Calculated properties

Calculations on trigonal LaMn₂O₆ (space group P3̄1m, trigonal) with BEEF-vdW yield a formation energy of -2.2 eV per atom.
Calculations on orthorhombic V₂Co₃Ni (space group Cmmm, orthorhombic) with WC yield a formation energy of -0.2 eV per atom.
Calculations on monoclinic Cu₂In₂STe₃ (space group C2, monoclinic) with vdW-DF-cx (remark: doubtful: it includes the strain energy of another functional's geometry) yield a formation energy of -0.3 eV per atom.
With SOGGA, we obtain for trigonal TiTaHfRu₃ (space group P3m1, trigonal) a formation energy of -0.6 eV per atom.